| crystal | case | functional | remark | bond distance R(Ge–Si) [Å] | minimum Ge–Ge bond length [Å] | Ge-Ge bond length (max) [Å] |
|---|---|---|---|---|---|---|
| clean Si₀.₅Ge₀.₅(100)-p(2×2) with buckled dimers | surface Ge atom (bonded to Si and 3 Ge; 1.5 Å below the surface's top heavy atom; one of 3 alike) | r2SCAN+rVV10 | one random arrangement of the alloy | 2.36 | 2.47 | 2.52 |